Computed values

* vitreous WO3, reaction W-O + NH3 → W-NH2 + H-O of one molecule with one W-O bond, at one 1.7 Å bond picked as typical, with the attacked W bonded to 5 O, and the leaving O to 1 W, before the molecule comes: r2SCAN+rVV10 (remark: a learned potential made the glass; its cells are open ones, with large voids) Bader charge on the attacked W atom 3.02 e, Bader charge q(O) of the leaving atom -0.82 e